r2SCAN meta-GGA predicts that AgCuVO₄ (Pnma) has a pressure derivative of the band gap of 4.4 meV/GPa, a calculated derivative of the band gap with respect to ln V of -0.42 eV, a calculated logarithmic volume derivative of the minimum direct bandgap of -0.40 eV, a d(log moment)/d(log volume) of 0.06 and a bulk modulus −V(∂P/∂V) of 96.9 GPa.
r2SCAN meta-GGA predicts that BaMg2Ir2 (I4/mmm) has an electronic DOS at the Fermi energy of 0.16 per eV per atom.
r2SCAN meta-GGA predicts that La2CoC4 (Ibam) has a C44 of 34.9 GPa, a C55 of 45.1 GPa and a C66 of 35.6 GPa.
r2SCAN+rVV10 predicts that Sr₃Ac₂UP₆ (C2/m) has a volume of 28 Å³/atom.
r2SCAN+rVV10 gives SnH3F9 (Cc) a n(Sn 5s) per atom summed over filled states of 0.6, an occupied Sn 5s band centre relative to the VBM of -6.17 eV, a n(Sn 5p) per atom summed over filled states of 0.7, an occupied Sn 5p band centre relative to the VBM of -3.91 eV, a n(H 1s) per atom summed over filled states of 0.3 and an occupied H 1s band centre relative to the VBM of -6.36 eV.
r2SCAN meta-GGA predicts that DyCo4B (P6/mmm) has a dNN(Co–B) of 2.04 Å, a closest Co–Co contact distance of 2.41 Å, a dNN(Dy–B) of 2.89 Å and a dNN(Dy–Co) of 2.89 Å.
r2SCAN meta-GGA predicts that CaLuNi₂Al₄ (Amm2) has a Lu quadrupolar coupling magnitude of 1660 MHz and a frequency of the uppermost Lu NQR line of 326 MHz.
r2SCAN meta-GGA predicts that La₇Ru₂Ag₂ (Cmmm) has a Drude plasma energy ħΩ_p of 2.55 eV, an rms Fermi velocity ⟨v_F²⟩^(1/2) of 2.82 ×10⁵ m/s, a ρ·λ of 23.3 ×10⁻¹⁶ Ω m², a smallest intraband plasma frequency of 2.37 eV, a largest principal plasma frequency of 2.79 eV and a product of bulk resistivity and mean free path (ρ0λ) along the optimal axis of 19.9 ×10⁻¹⁶ Ω m².
r2SCAN+U gives NaCrV₂O₇ (C2) a Bader partial charge averaged over Na sites of 0.89 e, a Bader partial charge averaged over Cr sites of 1.98 e, a Bader partial charge averaged over V sites of 2.30 e and a Bader partial charge averaged over O sites of -1.07 e.
r2SCAN+rVV10 predicts that Hg₃MnTe₄ (P-43m) has a maximum integrated spin magnetization within an atomic sphere of 4.35 μ_B.
r2SCAN meta-GGA predicts that CaZn₂ (Imma) has a compression modulus of 50 GPa.
r2SCAN meta-GGA predicts that SrCeGe₂O₇ (C2) has a volume of 15 Å³/atom.